Computed values

gas-phase dissociative electron attachment e⁻ + SiMeEt → SiMe⁻ + C2H5 by CCSD(T)//ωB97X-D3(BJ) (remark: not checked against measurements) => thermochemical threshold energy at 0 K 2.15 eV
bare Al(111), C atom (bonded to 2 H, C and Zn; one of 2 alike) of intact adsorbed ZnEt2, coverage 0.91 per nm² by r2SCAN ΔSCF on r2SCAN+rVV10 geometries (remark: its lab check passed, but had no case like this; at best metastable, as a reacted form is lower) => core-level C 1s binding energy (from the Fermi level, calibrated to one measured line) 283.16 eV
V_O+H complex in a-GaZnO with Ga:Zn = 5:1, mean over 17 sites with 3 Ga around the site, Fermi level at the conduction band minimum, against ½O2 and ½H2 by HSE06 (remark: a learned potential made the glass; not checked against measurements) => formation energy (charge +1) 4.16 eV, formation energy (charge -1) 4.32 eV
the aqueous cleavage of the W-O bond of WO2(OH)-OWO2OH (a cluster model of WO3) by HF2⁻, 3 further explicit waters, etchant at 1 mol/L, a path on which the metal first binds the new group by ωB97M-V/SMD//B3LYP-D4 (remark: this method missed its lab check; includes the metal's uptake of water; the metal may hold too few waters; forms with a further bridge, which can be much lower, were left out) => electronic energy of the product complex relative to the separated reactants -123.2 kJ/mol
bare AlN(10-10), F atom (bonded to Al of the surface; F-surface Al 1.69 Å; one of 2 alike) of reacted SF6 (split into F3S (on N) and 3 × F (on Al)), coverage 1.08 per nm² by HSE06 ΔSCF on r2SCAN+rVV10 geometries (remark: not checked against measurements; other products may be lower) => core-level F 1s binding-energy shift (relative to F bonded to S in gaseous SF6) -5.25 eV
amorphous Al2O3 with 7.2 F per nm², surface O atom (bonded to Al, and to W of the adsorbate; level with the adsorbate-free surface's top heavy atom) beside intact adsorbed WF6, coverage 0.90 per nm² by r2SCAN ΔSCF on r2SCAN+rVV10 geometries (remark: its lab check passed, but had no case like this; one small patch, and a learned potential made the glass; the surface is metastable, as it has a lower form; a bond of the surface opens; less sure, as electrons probably drifted into a level that the hole pulls down) => core-level O 1s binding energy (from the vacuum level of the adsorbate-free surface, calibrated to one measured line) 539.01 eV, core-level O 1s binding-energy shift (relative to the substrate's own line) 1.29 eV, final-state (screening) part of the O 1s shift (relative to the substrate's own line) -0.34 eV
N on O's site in amorphous In-Ga oxide (In:Ga = 1:5), charge +1, as N bonded to an O, with O bonded to Ga at 1.85 Å, and N bonded to Ga at 1.93 Å, Ga at 1.93 Å, In at 2.28 Å by r2SCAN (remark: a learned potential made the glass) => O-N bond length 1.470 Å, highest harmonic wavenumber of the defect's atoms, with the host held 900 cm-1, Bader charge of that O -0.86 e, Bader charge of that N -0.92 e
Co(PF3)2 adsorbed on Co(0001) by rev-vdW-DF2 (remark: a bond is so stretched that an adsorbate may be little more than its pieces; a ligand is bound by another atom than usual) => net Bader charge on the adsorbate -0.09 e, work function change on adsorption (one adsorbate per 0.85 nm²) -0.03 eV, highest harmonic wavenumber of the adsorbate 823 cm-1
N(CH₃)₂ on Si/Ti-terminated Ti₅Si₃(0001) by rev-vdW-DF2 (remark: this method missed its lab check; the program warned about an electronic state) => formation energy (against CH4(g), NH3(g) and H2(g)) 0.17 eV
gas-phase dissociative ionization e⁻ + CuCp(CO) → Cu(CO) + Cp⁺ + 2 e⁻ by B2GP-PLYP-D3(BJ)//ωB97X-D3(BJ) (remark: not checked against measurements) => thermochemical threshold energy at 0 K 12.29 eV
cubic HfO₂ (111) slab model (space group P4̄3m, 5 cation layers, no substrate), double-sided HF adsorption, 1 per side per 44 Å² cell by one-shot HSE06 on r2SCAN+rVV10 orbitals and geometries (remark: not checked against measurements) => energy of the crystal that it was cut from relative to the bulk monoclinic (P21/c) phase 184.8 meV per cation
surface formed by adsorbing H atoms on bare amorphous InGaZnO₄ at an areal density of 15.5 nm⁻², reaction H(g) → H(surface), 1.16 nm² surface cell by rev-vdW-DF2//r2SCAN+rVV10 (remark: not checked against measurements; a rebuilt layer, which a real surface needn't reach; electrons probably enter the slab's conduction band, so it's sensitive to the cell and method; one patch of a glass that a learned potential made) => mean reaction energy (from zero up to this coverage) -2.73 eV
pristine tungsten (100) surface, one impact of a neutral 15 eV He atom, incident along the normal, on a line that passes 0.19 Å from W 1.5 Å below the top and 0.21 Å from W 4.7 Å below the top, slab at 0 K, at the moment of the greatest force on the projectile by RPBE on r2SCAN geometries (remark: not checked against measurements; one trajectory, not a mean) => potential energy (relative to the slab at rest and the projectile far away) 14.36 eV
the CsCl-type NiAl(110) / 6 atomic planes of Ta-terminated anti-CdI2-type Ta2N(0001) / CsCl-type NiAl(110) junction, listed from the bottom up, matched at 8:11:8 surface cells, strained by up to 3.2%, each crystal's close-packed rows turned from the last one's by 8° then 8° by PBEsol (remark: the same calculation in r2SCAN missed its lab check; an idealized interface) => work of adhesion (between the Ta2N and the upper NiAl) 4.08 J/m²
CH₃NCH* dissociation to CH₃NC* + H* at the (111) surface of copper by harmonic transition-state theory on rev-vdW-DF2 (remark: this method missed its lab check on barriers) => log10 of the forward rate constant in s⁻¹ (200 °C) 5.3, log10 of the forward rate constant in s⁻¹ (300 °C) 6.8, log10 of the forward rate constant in s⁻¹ (400 °C) 7.9, log10 of the backward rate constant in s⁻¹ (300 °C, per site at unit coverages) 5.3
polar orthorhombic (Pca21) ZrO2 with Ni on 3.12% of the cation sites and compensating vacancies on 1.56% of the O sites, stress-free, one quasi-random Zr31NiO63 cell by r2SCAN => mean static permittivity (at fixed strain) 25.3, static permittivity along the long axis a (at fixed strain) 21.4, static permittivity along b (at fixed strain) 27.1, static permittivity along the polar axis c (at fixed strain) 27.5
gaseous indium triiodide (InI3), In atom (bonded to 3 I), isolated molecule by HSE06 ΔSCF on r2SCAN+rVV10 geometries (remark: its lab check passed, but lacked some of these elements) => core-level In 3d5/2 binding-energy shift (relative to In bonded to 3 C in gaseous InMe3) 1.98 eV
gas-phase dissociative ionization e⁻ + Ti(NCO)(OMe)3 → Ti(NCO)(OMe)2⁺ + OCH3 + 2 e⁻ by r2SCAN-D4//ωB97X-D3(BJ) (remark: not checked against measurements) => thermochemical threshold energy at 0 K 11.06 eV
SF₆ on the bare iridium (111) surface, molecular adsorption, coverage 0.98 nm⁻² by vdW-DF2 (remark: the same calculation in r2SCAN+rVV10 missed its lab check; at best metastable, as a reacted form is lower in r2SCAN+rVV10) => adsorption energy (negative if bound) -0.25 eV
gaseous SiCl(NHMe), name: chloro(methylamido)silicon by ωB97M-V//ωB97X-D3(BJ) => ground-state spin multiplicity 1
the reaction Mo(C2H5)Br3* + H* → MoBr3* + C2H6* on Mo(110) by harmonic transition-state theory on r2SCAN+rVV10//rev-vdW-DF2 (remark: the same calculation in rev-vdW-DF2 missed its lab check on barriers; a reactant or product has no intact minimum; further bonds break past the saddle) => log10 of the forward rate constant in s⁻¹ (200 °C, per site at unit coverages) 1.7, log10 of the forward rate constant in s⁻¹ (300 °C, per site at unit coverages) 3.8, log10 of the forward rate constant in s⁻¹ (400 °C, per site at unit coverages) 5.2
TaC [Fm-3m], Al migration by the interstitial mechanism by optB86b-vdW on r2SCAN geometries (remark: not checked against measurements) => migration barrier (in all three dimensions) 2.44 eV, solution energy at the highest saddle (against bulk Al) 10.45 eV
excess Al atom in non-crystalline Nb₂O₅, εF = Eg/2, referenced to the VBM by r2SCAN (remark: not checked against measurements; a learned potential made the glass) => most stable charge state 3 e
rhombohedral aluminum fluoride, Mo_Al defect, μi = μi(pure element) for every species by HSE06 (remark: a hybrid suits this metal reservoir poorly; not checked against measurements) => formation energy with Fermi level in mid gap 5.40 eV, most stable charge with Fermi level in mid gap 0.00 e, formation energy with Fermi level at valence band top (charge +3) -1.97 eV, formation energy with Fermi level at valence band top (charge +2) -1.38 eV, formation energy with Fermi level at valence band top (charge +1) 0.91 eV, formation energy with Fermi level at valence band top (charge 0) 5.40 eV